{"formula": "antiparallel bilayer SnS2 sliding from AbC AcB to AbC BaC stacking", "case": "8 GPa out-of-plane compression, bottom-to-top site notation, anions capitalized", "xc": "DFT-LDA", "remark": "not checked against measurements", "shear domain-wall energy per unit length in the FK model [eV/nm]": 1.693, "tensile domain wall energy (Frenkel-Kontorova model) [eV/nm]": 2.746, "tensile DW width (FK model) [nm]": 2.49}
{"formula": "SiO2 (amorphous, 4.1 surface OH per nm²)", "case": "Hf atom (in C5H5Hf; bonded to 5 C, and to 3 O of the surface) of the adsorbed product of the step O-H* + (O)2Hf(C5H5)(NMe2)* → (O)3Hf(C5H5)* + HNMe2 (earlier: HfCp(NMe2)3 binds at O-H and loses NMe2 as HNMe2, then the grafted group loses NMe2 as HNMe2 to another O-H), coverage 0.69 × 10¹⁴ cm⁻²", "xc": "HSE06 ΔSCF on r²SCAN+rVV10 geometries", "remark": "not checked against measurements; one small patch, and a learned potential made the glass; the surface is metastable, as it has a lower form; the product may have lower forms; less sure for a transition metal in a compound", "Hf 4f7/2 CLS (reference: Hf coordinated to 3 N and 5 C in a free CpHf(NMe2)3 molecule) [eV]": 2.32}